Computed values

Calculations on wurtzite ZnS doped with 4.17% Ca on the cation sites (stress-free, one quasi-random Zn46Ca2S48 cell) with PBEsol (remark: not checked against measurements) yield an electromechanical coupling factor kt² of 0.7 %.
Calculations on wurtzite AlN with Mg and Hf substituting for 25% and 25% of all cations, respectively, and occupying entire [0001] cation columns (stress-free, Al24Mg12Hf12N48 cell) with LDA (remark: the same calculation in r2SCAN+rVV10 missed its lab check) yield an electromechanical coupling factor kt² of 27.5 %.
Calculations on wurtzite ZnO with Na on 8.33% of the cation sites and B on 8.33% of the cation sites (stress-free, one quasi-random Zn40Na4B4O48 cell) with PBEsol (remark: not checked against measurements) yield an electromechanical coupling factor kt² of 9.2 %.
With r2SCAN, we obtain for calcium- and silicon-codoped wurtzite GaN, with 16.7% and 16.7% of cation sites occupied, respectively ((0001) film at 0% biaxial strain, one quasi-random Ga32Ca8Si8N48 cell) (remark: not checked against measurements) an electromechanical coupling factor kt² of 1.1 %.
With PBEsol, we obtain for wurtzite ZnO with Cd on 8.33% of the cation sites ((0001) film at -1% biaxial strain, one quasi-random Zn44Cd4O48 cell) (remark: not checked against measurements; the gap is narrow, which makes responses unsure) an electromechanical coupling factor kt² of 5.7 %.
Calculations on wurtzite ZnO doped with 33.3% Co on the cation sites (stress-free, one quasi-random Zn32Co16O48 cell) with HSE06 (remark: not checked against measurements; an electronic state is unsure) yield an electromechanical coupling factor kt² of 6.3 %.